DFT results

Compound	Symmetry	System	Method	Remark	Result
CoRhSi2Sr	I-4m2	nickel substituting for silicon, sublattice concentration 1/10	HSE06	-	density of states within about 0.4 eV of the Fermi level 0.310 states/eV per atom
Y4N2STeSe	Cm	-	AK13	-	hole mass (harmonic mean over directions) 0.593 m_e
Al3GaP2As2	P-1	-	PBEsol	-	volume 22.1 Å³ per atom
Mg2O4Si	Fddd	gallium substituting for silicon, sublattice concentration 1/4	EV93	-	net spin moment of the cell 0.999 μB; largest spin moment on one atom 0.115 μB
Al6BP7	R3m	neutral vacant phosphorus site (site 4 of 7), simulation box of 56 atoms	r2SCAN+rVV10	-	largest spin moment on one atom 0.095 μB
Co7Ge6Zr4	Im-3m	gallium substituting for cobalt (6-fold site), sublattice concentration 1/14	LDA	-	density of states within about 0.4 eV of the Fermi level 0.676 states/eV per atom
LaPdZnGa2	I-4m2	(100) surface, 8.7 Å film	PBEsol	-	density of states within about 0.2 eV of the Fermi level 0.552 states/eV per atom
Al4MoTi	I-4m2	vanadium substituting for molybdenum, sublattice concentration 1/4	HISS	-	density of states within about 0.4 eV of the Fermi level 0.330 states/eV per atom
H4KMgRb	I4mm	-	PBEsol	-	lattice constant a 4.054 Å; lattice constant c 13.77 Å
CdCo2F6	P-31m	-	PBEsol	-	volume 12.6 Å³ per atom
AgAu2Mn	I-4m2	(100)-oriented surface, thickness t = 6.0 Å	PBEsol	-	work function 4.69 eV
YAlCO	R-3m	neutral Al vacancy, 32-atom cell	r²SCAN	-	net spin moment of the cell 1 μB; largest spin moment on one atom 0.235 μB
AgGaSnS4	I-4	Bi substituting for Sn, 1 in 5	DD-RSH-CAM	-	calculated gap between filled and empty levels 1.206 eV; net spin moment of the cell 1 μB; largest spin moment on one atom 0.171 μB
La2NiO6Pt	P2_1/c	-	r²SCAN	-	calculated band gap 1.68 eV
Ir3Rh	-	(111) slab, ~9 Å thick, outermost Rh replaced by Fe	PBEsol+DMFT	-	largest lasting moment of a d shell in the paramagnet 2.128 μB; largest instantaneous moment of a d shell 2.576 μB
CsCl-type CsAu	Pm-3m	Cu substituting for Au, 1 in 16	rev-vdW-DF2	doubtful: it includes the strain energy of another functional's geometry	substitution energy 1.43 eV
LaNi4Y2Zn2	C2/m	-	SevenNet-0 (machine-learned potential)	-	lowest optical phonon at the zone centre (negative if imaginary) 46.06 cm⁻¹
P2S6Ti	R3	neutral vacant titanium site, simulation box of 36 atoms	r2SCAN+D3(BJ)	-	mean outward shift of the defect site's first shell of neighbours 0.194 Å; largest shift of a host atom 0.321 Å
MgN2Sn	-	(100) slab, thickness ≈ 9 Å, indexed as {10-10} in the underlying hexagonal cell	HSE06	-	electron affinity 4.16 eV
BiSbSc2Se6	Cm	-	r2SCAN+D3(BJ)-ATM	-	energy of mixing from ScBiSe3 and ScSbSe3 in the R3m structure -1.554 meV/atom
Ag3Cu7	P4/mmm	(110) surface, 6.0 Å film	HSE12s	doubtful	density of states within about 0.2 eV of the Fermi level 0.293 states/eV per atom
CuLaPdY	F-43m	lithium substituting for copper, sublattice concentration 1/8	r²SCAN	-	density of states within about 0.4 eV of the Fermi level 0.699 states/eV per atom
Co3GaSc4	P4/mmm	neutral vacant cobalt site (site 1 of 2), simulation box of 32 atoms	PBEsol	-	mean outward shift of the defect site's first shell of neighbours -0.009 Å; largest shift of a host atom 0.110 Å
Ag5Pt4	I4/mmm	copper substituting for platinum, sublattice concentration 1/12	HSE06	doubtful	substitution energy -0.25 eV
Ti2V2GaS8	Imm2	Sn substituting for Ti, 1 in 4	PBEsol+DMFT	-	largest lasting moment of a d shell in the paramagnet 1.677 μB; largest instantaneous moment of a d shell 2.288 μB
Ni2O4Si spinel	-	rhenium substituting for silicon, sublattice concentration 1/8	r²SCAN	doubtful	calculated widest gap near the Fermi level 1.426 eV; calculated gap between filled and empty levels 0.000 eV
Ga2In3N8Sc3	Pm	aluminum substituting for indium (site 3 of 3), sublattice concentration 1/6	PBEsol	-	substitution energy -2.74 eV
Ca2SeSiTe3	Amm2	-	PET-OMat-S (machine-learned potential)	-	highest zone-centre vibration of the computed cell 284.3 cm⁻¹
CuO3Ti	P-1	neutral antisite titanium on the copper sublattice, simulation box of 30 atoms	mBEEF	doubtful	net spin moment of the cell 0.228 μB; largest spin moment on one atom 0.530 μB
Ca2MgZn3	P6_3/mmc	neutral vacant magnesium site, simulation box of 36 atoms	LDA	-	density of states within about 0.4 eV of the Fermi level 0.580 states/eV per atom
Pt3AgCu8	-	(001) film, about 13 Å thick ({111} on the underlying cubic axes), with Ni for the outermost Cu	HSE06	doubtful: the cells may differ in a second way, such as a distortion that only some of them made, so their differences needn't come from the stated change	work function 4.62 eV
L12 CrPt3	-	zirconium substituting for platinum, sublattice concentration 1/24	MS1	doubtful	net spin moment of the cell 24.08 μB